Task: estimate the r²SCAN result for TlAuS2 (C2/c).
Answer: magnetic moment 0.00 μB/atom

Task: estimate the r²SCAN result for orthorhombic OsMgGe2 (Immm).
Answer: magnetic moment 0.00 μB/atom

Q: What does r²SCAN give for Zr$_{2}$CaKF$_{11}$ (P$\bar{1}$)?
A: The volume is 16.6 Å³/atom.

Task: estimate the r²SCAN result for Mg$_{4}$YLaSi$_{4}$ (P4/mmm) (spin polarisation off).
Answer: formation energy -0.47 eV/atom

Q: What does r²SCAN give for LiY2B6 (P2/m)?
A: The density is 4.22 g/cm³, the energy above competing phases is 87 meV/atom, the cohesive energy is 5.72 eV/atom and the states at Fermi level is 0.27 per eV per atom.

Task: estimate the PBE result for ZrGeSb (P4/nmm).
Answer: magnetic moment 0.00 μB/atom

Q: What does r²SCAN+rVV10 give for PbRb (I4$_{1}$/acd)?
A: The calculated least direct gap is 0.80 eV.

Q: What does r²SCAN give for PdCaKSb (Pnma)?
A: The formation energy is -0.75 eV/atom.

Q: What does r²SCAN give for LaClF$_{2}$ (Cmcm)?
A: The density is 4.70 g/cm³.

Task: estimate the r²SCAN+rVV10 result for AlSb.
Answer: bulk modulus 57 GPa
Measurements on it find a bulk modulus of 58.1 GPa.

Q: What does r²SCAN+rVV10 give for kieserite-type MgSeO$_{4}$·H$_{2}$O?
A: The volume is 10.5 Å³/atom.

Q: What does r²SCAN+U+rVV10 give for FeKPO$_{4}$ (Pmn2$_{1}$)?
A: The largest atomic moment is 3.39 μB, the magnetisation is 0.00 T and the lead of parallel spins over the best other order is -6 meV per magnetic atom.

Q: What does r²SCAN give for CoFeSc (Imma)?
A: The volume is 14.3 Å³/atom.

Q: What does PBE give for PdMg$_{2}$ (Fm$\bar{3}$m)?
A: The volume is 21.1 Å³/atom.

Task: estimate the r²SCAN result for FeNb$_{2}$C (P6$_{3}$/mmc) (spin polarisation off).
Answer: volume 13.1 Å³/atom

Task: estimate the r²SCAN result for K$_{3}$As$_{5}$O$_{9}$ (P31m).
Answer: magnetic moment 0.00 μB/atom

Q: What does r²SCAN give for Pt$_{3}$Lu$_{2}$Si (P$\bar{1}$)?
A: The density is 14.51 g/cm³, the energy above competing phases is 53 meV/atom, the cohesive energy is 6.31 eV/atom and the states at Fermi level is 0.40 per eV per atom.

Q: What does r²SCAN give for Co$_{3}$WYB$_{4}$ (P2$_{1}$/m)?
A: The density is 8.80 g/cm³, the energy above competing phases is 159 meV/atom, the cohesive energy is 5.99 eV/atom and the states at Fermi level is 0.45 per eV per atom.

Task: estimate the HSEsol result for SnAlInCl$_{6}$ (Pna2$_{1}$).
Answer: formation energy -1.28 eV/atom

Q: What does r²SCAN give for La6OsInGe (Immm)?
A: The volume is 31.6 Å³/atom.

Task: estimate the r²SCAN result for orthorhombic ZnCu$_{2}$SiS$_{4}$.
Answer: electronic permittivity by r2SCAN 6.65

Q: What does r²SCAN+D4 give for hexagonal Yb$_{2}$O$_{3}$?
A: The largest atomic moment is 0.91 μB, the magnetisation is 0.00 T and the lead of parallel spins over the best other order is -2 meV per magnetic atom.
Measurements on Yb2O3 (Ia-3) find an ordered moment of 1.86 μB (for Yb, 1.25 K, site II).

Task: estimate the r²SCAN result for RhMnP (P$\bar{6}$2m).
Answer: volume 13.4 Å³/atom

Q: What does HSE06 give for AcCuOS (P4/nmm)?
A: The calculated band gap is 2.82 eV.